Relaxed structures from a DFT study of these cases, among others:
- a bilayer of SnSSe (Se-Sn-S from the bottom) on SnS2 in AbC AcB stacking; sites lettered from the bottom, anions in capitals, strained to a common lattice
- a bilayer of SnSSe (Se-Sn-S from the bottom) on SnS2 in AbC BaC stacking; sites lettered from the bottom, anions in capitals, strained to a common lattice
- a bilayer of SnSSe (Se-Sn-S from the bottom) on SnS2 midway between AbC AcB and AbC BaC stacking; sites lettered from the bottom, anions in capitals, strained to a common lattice
- a bilayer of SnSSe (Se-Sn-S from the bottom) on SnS2 in AbC CbA stacking; sites lettered from the bottom, anions in capitals, strained to a common lattice
- a bilayer of SnSSe (Se-Sn-S from the bottom) on SnS2 sliding from AbC AcB to AbC BaC stacking; sites lettered from the bottom, anions in capitals, strained to a common lattice
- a bilayer of SnSSe (Se-Sn-S from the bottom) on SnS2 with its upper layer shifted 1/6 of the cell's long diagonal from AbC CbA stacking; sites lettered from the bottom, anions in capitals, strained to a common lattice
- a bilayer of SnSSe (Se-Sn-S from the bottom) on SnS2 with its upper layer shifted 5/12 of the cell's long diagonal from AbC CbA stacking; sites lettered from the bottom, anions in capitals, strained to a common lattice
- a bilayer of SnSSe (Se-Sn-S from the bottom) on SnS2 with its upper layer shifted 7/12 of the cell's long diagonal from AbC CbA stacking; sites lettered from the bottom, anions in capitals, strained to a common lattice

They can include metastable forms, forms that only their symmetry keeps from distorting, and reference structures, such as a clean host or a free molecule. Many lattices were held, and may come from another functional.

A free-standing sheet (3 S, 1 Se and 2 Sn atoms), relaxed in r2SCAN+rVV10:
6
Lattice="3.1994 -1.8472 0 3.1994 1.8472 0 0 0 24" pbc="T T F"
S 0 0 7.085
Sn 2.133 0 8.539
S 4.266 0 9.993
Se 4.266 0 13.84
Sn 2.133 0 15.455
S 0 0 16.916

A free-standing sheet (3 S, 1 Se and 2 Sn atoms), relaxed in r2SCAN+rVV10 with the layers' lateral shift held:
6
Lattice="3.1994 -1.8472 0 3.1994 1.8472 0 0 0 24" pbc="T T F"
S 0.006 0 7.234
Sn 2.136 0 8.688
S 4.257 0 10.143
Se 5.34 0 13.691
Sn 3.197 0 15.306
S 1.062 0 16.767

A free-standing sheet (3 S, 1 Se and 2 Sn atoms), relaxed in r2SCAN+rVV10:
6
Lattice="3.1994 -1.8472 0 3.1994 1.8472 0 0 0 24" pbc="T T F"
S 0 0 7.449
Sn 2.133 0 8.903
S 4.266 0 10.359
Se 0 0 13.476
Sn 4.266 0 15.09
S 2.133 0 16.55

A free-standing sheet (3 S, 1 Se and 2 Sn atoms), relaxed in r2SCAN+rVV10 with the layers' lateral shift held:
6
Lattice="3.1994 -1.8472 0 3.1994 1.8472 0 0 0 24" pbc="T T F"
S 6.395 0 7.409
Sn 2.131 0 8.863
S 4.272 0 10.319
Se 0.532 0 13.516
Sn 4.8 0 15.131
S 2.667 0 16.591

A free-standing sheet (3 S, 1 Se and 2 Sn atoms), relaxed in r2SCAN+rVV10 with the layers' lateral shift held:
6
Lattice="3.1994 -1.8472 0 3.1994 1.8472 0 0 0 24" pbc="T T F"
S 6.397 0 7.382
Sn 2.132 0 8.836
S 4.269 0 10.292
Se 1.071 0 13.542
Sn 5.331 0 15.157
S 3.197 0 16.618

A free-standing sheet (3 S, 1 Se and 2 Sn atoms), relaxed in r2SCAN+rVV10 with the layers' lateral shift held:
6
Lattice="3.1994 -1.8472 0 3.1994 1.8472 0 0 0 24" pbc="T T F"
S 0 0 7.405
Sn 2.133 0 8.858
S 4.265 0 10.314
Se 1.606 0 13.52
Sn 5.863 0 15.135
S 3.728 0 16.596

A free-standing sheet (3 S, 1 Se and 2 Sn atoms), relaxed in r2SCAN+rVV10:
6
Lattice="3.1994 -1.8472 0 3.1994 1.8472 0 0 0 24" pbc="T T F"
S 0 0 7.44
Sn 2.133 0 8.893
S 4.266 0 10.349
Se 2.133 0 13.485
Sn 0 0 15.099
S 4.266 0 16.561

A free-standing sheet (3 S, 1 Se and 2 Sn atoms), relaxed in r2SCAN+rVV10 with the layers' lateral shift held:
6
Lattice="3.1994 -1.8472 0 3.1994 1.8472 0 0 0 24" pbc="T T F"
S 6.394 0 7.234
Sn 2.131 0 8.688
S 4.273 0 10.143
Se 3.19 0 13.69
Sn 1.07 0 15.305
S 5.339 0 16.766

A free-standing sheet (3 S, 1 Se and 2 Sn atoms), relaxed in rev-vdW-DF2:
6
Lattice="3.2177 -1.8577 0 3.2177 1.8577 0 0 0 24" pbc="T T F"
S 0 0 7.089
Sn 2.145 0 8.562
S 4.29 0 10.037
Se 4.29 0 13.791
Sn 2.145 0 15.431
S 0 0 16.912

A free-standing sheet (3 S, 1 Se and 2 Sn atoms), relaxed in rev-vdW-DF2 with the layers' lateral shift held:
6
Lattice="3.2177 -1.8577 0 3.2177 1.8577 0 0 0 24" pbc="T T F"
S 0.008 0 7.244
Sn 2.149 0 8.717
S 4.278 0 10.193
Se 5.373 0 13.635
Sn 3.214 0 15.275
S 1.066 0 16.756

A free-standing sheet (3 S, 1 Se and 2 Sn atoms), relaxed in rev-vdW-DF2:
6
Lattice="3.2177 -1.8577 0 3.2177 1.8577 0 0 0 24" pbc="T T F"
S 0 0 7.487
Sn 2.145 0 8.961
S 4.29 0 10.44
Se 0 0 13.391
Sn 4.29 0 15.032
S 2.145 0 16.511

A free-standing sheet (3 S, 1 Se and 2 Sn atoms), relaxed in rev-vdW-DF2 with the layers' lateral shift held:
6
Lattice="3.2177 -1.8577 0 3.2177 1.8577 0 0 0 24" pbc="T T F"
S 6.429 0 7.441
Sn 2.142 0 8.915
S 4.3 0 10.393
Se 0.535 0 13.437
Sn 4.827 0 15.077
S 2.682 0 16.557

A free-standing sheet (3 S, 1 Se and 2 Sn atoms), relaxed in rev-vdW-DF2 with the layers' lateral shift held:
6
Lattice="3.2177 -1.8577 0 3.2177 1.8577 0 0 0 24" pbc="T T F"
S 6.431 0 7.402
Sn 2.144 0 8.875
S 4.296 0 10.353
Se 1.079 0 13.476
Sn 5.361 0 15.117
S 3.213 0 16.597

A free-standing sheet (3 S, 1 Se and 2 Sn atoms), relaxed in rev-vdW-DF2 with the layers' lateral shift held:
6
Lattice="3.2177 -1.8577 0 3.2177 1.8577 0 0 0 24" pbc="T T F"
S 0 0 7.426
Sn 2.146 0 8.898
S 4.289 0 10.377
Se 1.619 0 13.453
Sn 5.896 0 15.093
S 3.747 0 16.574

A free-standing sheet (3 S, 1 Se and 2 Sn atoms), relaxed in rev-vdW-DF2:
6
Lattice="3.2177 -1.8577 0 3.2177 1.8577 0 0 0 24" pbc="T T F"
S 0 0 7.468
Sn 2.145 0 8.94
S 4.29 0 10.419
Se 2.145 0 13.411
Sn 0 0 15.051
S 4.29 0 16.532

A free-standing sheet (3 S, 1 Se and 2 Sn atoms), relaxed in rev-vdW-DF2 with the layers' lateral shift held:
6
Lattice="3.2177 -1.8577 0 3.2177 1.8577 0 0 0 24" pbc="T T F"
S 6.429 0 7.244
Sn 2.142 0 8.717
S 4.3 0 10.193
Se 3.204 0 13.635
Sn 1.077 0 15.275
S 5.372 0 16.756

A free-standing sheet (3 S, 1 Se and 2 Sn atoms), relaxed in optB86b-vdW:
6
Lattice="3.2117 -1.8543 0 3.2117 1.8543 0 0 0 24" pbc="T T F"
S 0 0 7.09
Sn 2.141 0 8.565
S 4.282 0 10.04
Se 4.282 0 13.788
Sn 2.141 0 15.428
S 0 0 16.91

A free-standing sheet (3 S, 1 Se and 2 Sn atoms), relaxed in optB86b-vdW with the layers' lateral shift held:
6
Lattice="3.2117 -1.8543 0 3.2117 1.8543 0 0 0 24" pbc="T T F"
S 0.008 0 7.242
Sn 2.145 0 8.716
S 4.27 0 10.193
Se 5.363 0 13.636
Sn 3.208 0 15.277
S 1.064 0 16.758

A free-standing sheet (3 S, 1 Se and 2 Sn atoms), relaxed in optB86b-vdW:
6
Lattice="3.2117 -1.8543 0 3.2117 1.8543 0 0 0 24" pbc="T T F"
S 0 0 7.482
Sn 2.141 0 8.957
S 4.282 0 10.436
Se 0 0 13.395
Sn 4.282 0 15.036
S 2.141 0 16.516

A free-standing sheet (3 S, 1 Se and 2 Sn atoms), relaxed in optB86b-vdW with the layers' lateral shift held:
6
Lattice="3.2117 -1.8543 0 3.2117 1.8543 0 0 0 24" pbc="T T F"
S 6.417 0 7.432
Sn 2.138 0 8.907
S 4.292 0 10.386
Se 0.534 0 13.445
Sn 4.818 0 15.085
S 2.677 0 16.566

A free-standing sheet (3 S, 1 Se and 2 Sn atoms), relaxed in optB86b-vdW with the layers' lateral shift held:
6
Lattice="3.2117 -1.8543 0 3.2117 1.8543 0 0 0 24" pbc="T T F"
S 6.42 0 7.397
Sn 2.14 0 8.871
S 4.287 0 10.349
Se 1.076 0 13.481
Sn 5.351 0 15.122
S 3.207 0 16.603

A free-standing sheet (3 S, 1 Se and 2 Sn atoms), relaxed in optB86b-vdW with the layers' lateral shift held:
6
Lattice="3.2117 -1.8543 0 3.2117 1.8543 0 0 0 24" pbc="T T F"
S 0 0 7.421
Sn 2.142 0 8.895
S 4.281 0 10.373
Se 1.616 0 13.456
Sn 5.885 0 15.097
S 3.74 0 16.579

A free-standing sheet (3 S, 1 Se and 2 Sn atoms), relaxed in optB86b-vdW:
6
Lattice="3.2117 -1.8543 0 3.2117 1.8543 0 0 0 24" pbc="T T F"
S 0 0 7.461
Sn 2.141 0 8.934
S 4.282 0 10.414
Se 2.141 0 13.417
Sn 0 0 15.057
S 4.282 0 16.539

A free-standing sheet (3 S, 1 Se and 2 Sn atoms), relaxed in optB86b-vdW with the layers' lateral shift held:
6
Lattice="3.2117 -1.8543 0 3.2117 1.8543 0 0 0 24" pbc="T T F"
S 6.417 0 7.242
Sn 2.138 0 8.716
S 4.292 0 10.192
Se 3.198 0 13.636
Sn 1.075 0 15.277
S 5.362 0 16.759

A free-standing sheet (3 S, 1 Se and 2 Sn atoms), relaxed in LDA:
6
Lattice="3.1665 -1.8282 0 3.1665 1.8282 0 0 0 24" pbc="T T F"
S 0 0 7.149
Sn 2.111 0 8.606
S 4.222 0 10.065
Se 4.222 0 13.768
Sn 2.111 0 15.388
S 0 0 16.852

A free-standing sheet (3 S, 1 Se and 2 Sn atoms), relaxed in LDA with the layers' lateral shift held:
6
Lattice="3.1665 -1.8282 0 3.1665 1.8282 0 0 0 24" pbc="T T F"
S 0.007 0 7.317
Sn 2.114 0 8.774
S 4.212 0 10.235
Se 5.285 0 13.599
Sn 3.163 0 15.219
S 1.051 0 16.683

A free-standing sheet (3 S, 1 Se and 2 Sn atoms), relaxed in LDA:
6
Lattice="3.1665 -1.8282 0 3.1665 1.8282 0 0 0 24" pbc="T T F"
S 0 0 7.607
Sn 2.111 0 9.065
S 4.222 0 10.532
Se 0 0 13.305
Sn 4.222 0 14.928
S 2.111 0 16.39

A free-standing sheet (3 S, 1 Se and 2 Sn atoms), relaxed in LDA with the layers' lateral shift held:
6
Lattice="3.1665 -1.8282 0 3.1665 1.8282 0 0 0 24" pbc="T T F"
S 6.325 0 7.553
Sn 2.108 0 9.011
S 4.233 0 10.477
Se 0.527 0 13.36
Sn 4.751 0 14.982
S 2.639 0 16.445

A free-standing sheet (3 S, 1 Se and 2 Sn atoms), relaxed in LDA with the layers' lateral shift held:
6
Lattice="3.1665 -1.8282 0 3.1665 1.8282 0 0 0 24" pbc="T T F"
S 6.328 0 7.508
Sn 2.11 0 8.965
S 4.228 0 10.429
Se 1.063 0 13.406
Sn 5.276 0 15.028
S 3.161 0 16.492

A free-standing sheet (3 S, 1 Se and 2 Sn atoms), relaxed in LDA with the layers' lateral shift held:
6
Lattice="3.1665 -1.8282 0 3.1665 1.8282 0 0 0 24" pbc="T T F"
S 0 0 7.538
Sn 2.112 0 8.994
S 4.221 0 10.459
Se 1.595 0 13.376
Sn 5.802 0 14.998
S 3.686 0 16.462

A free-standing sheet (3 S, 1 Se and 2 Sn atoms), relaxed in LDA:
6
Lattice="3.1665 -1.8282 0 3.1665 1.8282 0 0 0 24" pbc="T T F"
S 0 0 7.577
Sn 2.111 0 9.032
S 4.222 0 10.499
Se 2.111 0 13.338
Sn 0 0 14.959
S 4.222 0 16.423

A free-standing sheet (3 S, 1 Se and 2 Sn atoms), relaxed in LDA with the layers' lateral shift held:
6
Lattice="3.1665 -1.8282 0 3.1665 1.8282 0 0 0 24" pbc="T T F"
S 6.328 0 7.319
Sn 2.108 0 8.775
S 4.229 0 10.236
Se 3.155 0 13.597
Sn 1.059 0 15.218
S 5.285 0 16.682

A free-standing sheet (3 S, 1 Se and 2 Sn atoms), relaxed in r2SCAN+rVV10 with the layers' lateral shift held:
6
Lattice="3.1994 -1.8472 0 3.1994 1.8472 0 0 0 24" pbc="T T F"
S 3.198 1.841 7.324
Sn 2.132 -0.003 8.778
S 4.268 0.01 10.233
Se 1.07 0.451 13.6
Sn 5.331 0.465 15.216
S 3.197 0.469 16.677
